Simulation summary

Mn2N in P63/mmc, under 6 GPa; DFT-r2SCAN; density of states within about 0.2 eV of the Fermi level 0.803 states/eV per atom
MgLu2IrO6 in R-3, lattice fixed to that of MgLu2CoO6; PBEsol+SOC; density of states within about 0.2 eV of the Fermi level 0.433 states/eV per atom; largest spin moment on one atom 0.165 μB; largest orbital moment on one atom, in size 0.129 μB
PdNiGe in P4/nmm; PBEsol+SOC; density of states within about 0.2 eV of the Fermi level 0.170 states/eV per atom
Ca2CuIn in P4/mmm, on the lattice of Ca2AgIn; HSEsol; density of states within about 0.2 eV of the Fermi level 0.590 states/eV per atom